the fcc Cu Σ13 (510)[001] symmetric tilt grain boundary containing P (Γ = 1/0.98 atoms/nm²) was studied in DFT (r2SCAN) (remark: only its sign was checked against measurements), where its change in Griffith work of interfacial separation per solute atom (Rice-Wang, negative if embrittling), solute at the energetically preferred site on either fracture surface equals -0.81 eV and its change in ideal work of separation per area, solute in its most stable free-surface site on either side equals -0.13 J m⁻².
Within RPBE, Ti_Si at the (101) twin boundary of MnP-type NiSi (Γ = 1/1.01 atoms/nm²) (remark: not checked against measurements; the fracture surfaces are metastable) is found to have a Rice-Wang change in work of separation per solute atom, solute left in its as-cleaved position (negative if embrittling) of 0.35 eV.